HSE06 ΔSCF on r2SCAN+rVV10 geometries gives a surface Si atom (bonded to 3 Si, and to Mo of the adsorbate; level with the adsorbate-free surface's top heavy atom) beside the adsorbed product of the step Si-H* + MoO2Cl2 → Si-MoO2Cl* + HCl on Si(111), with one H on each top Si atom (coverage 0.87 per nm²) (remark: its lab check passed, but had no case like this; the product may have lower forms) a binding energy E_b of the silicon 2p3/2 level with respect to the vacuum level of the surface without adsorbates (calibrated to one measured line) of 104.12 eV and a silicon 2p3/2 core-electron binding energy shift (ΔCEBE) from the same level in the substrate of 0.05 eV.
r2SCAN ΔSCF on r2SCAN+rVV10 geometries predicts that a surface Si atom (bonded to 4 O, and to N of the adsorbate; 1.4 Å below the adsorbate-free surface's top heavy atom) beside intact adsorbed SiMe3(NEt2) on dried amorphous SiO2 substrate with exposed, strained silicon sites and 1.4 × 10¹⁴ free OH groups per cm² (coverage = 0.69/nm2) (remark: its lab check passed, but had no case like this; one small patch, and a learned potential made the glass; the surface is metastable, as it has a lower form) has a binding energy E_b of the silicon 2p3/2 level with respect to the vacuum level of the surface without adsorbates (calibrated to one measured line) of 109.11 eV, a silicon 2p3/2 core-electron binding energy shift (ΔCEBE) from the same level in the substrate of 0.30 eV, an initial-state contribution to the substrate-referenced silicon 2p3/2 binding-energy shift of 0.77 eV and a relaxation contribution to the Si 2p3/2 chemical shift with respect to the substrate peak of -0.47 eV.